{"compound": "cubic PbGe", "space_group": "F-43m", "method": "LDA", "remark": "without LO-TO splitting", "highest-frequency Γ mode without LO–TO splitting [cm⁻¹]": 186}
{"compound": "monoclinic Mn₂FeAs₃", "space_group": "Pm", "method": "PBE", "net spin moment [μB per atom]": 0.64}